{"formula": "YNiCuZn", "sg": "R3m", "xc": "PET-OMat-S (machine-learned potential)", "cell volume per atom [Å^3/atom]": 17}
{"formula": "LaY3O6", "sg": "R3", "case": "Lu substituting for La, 1 in 4", "xc": "RS-DDH", "calculated widest gap in the density of states around EF [eV]": 6.460, "calculated energy separation between the highest filled and lowest empty states [eV]": 6.460}
{"formula": "LaB2C", "sg": "R-3m", "case": "Ta incorporated on the La sublattice (3-fold site), 1 of 6 replaced", "xc": "HSE06", "substitutional energy [eV]": 1.8}
{"formula": "(001)-oriented Ti2MoGe2Si4 surface", "sg": "C222", "case": "d_slab = 6.5 Å", "xc": "PBEsol", "vacuum work function [eV]": 3.8}
{"formula": "Nb2TiMoC4", "sg": "I-4m2", "case": "(100) surface, 11.0 Å film", "xc": "HSE06", "vacuum work function [eV]": 3.7}
{"formula": "BaPdZn2", "sg": "Cmcm", "case": "(001) surface, 15.1 Å film", "xc": "HSE06", "vacuum work function [eV]": 3.3}
{"formula": "(110)-oriented beta-TaNO surface", "case": "d_slab = 10.5 Å", "xc": "LDA", "conduction band minimum below the vacuum level [eV]": 3.8}
{"formula": "(111)-oriented Ca2Rh6B surface", "sg": "Fm-3m", "case": "d_slab = 14.0 Å", "xc": "r2SCAN+rVV10", "electronic density of states near the Fermi level (within about 0.2 eV) [states/eV per atom]": 0.694}
{"formula": "BaCu2Se2", "sg": "Pnma", "case": "(001) surface, 16.0 Å film", "xc": "HSE06", "conduction band minimum below the vacuum level [eV]": 1.8}
{"formula": "Ba2AuCu", "case": "(11-20) film, about 9 Å thick, with Hg for the outermost Au", "xc": "vdW-DF-cx", "remark": "doubtful", "vacuum work function [eV]": 1.4}
{"formula": "MgCd2ZnS4", "sg": "P-42m", "xc": "HSE03", "calculated bandgap [eV]": 2.6}
{"formula": "FeCoNi4S8", "sg": "I-4m2", "case": "neutral Co interstitial, 28-atom cell, from the pure elements", "xc": "r2SCAN", "formation energy E_f [eV]": 0.5}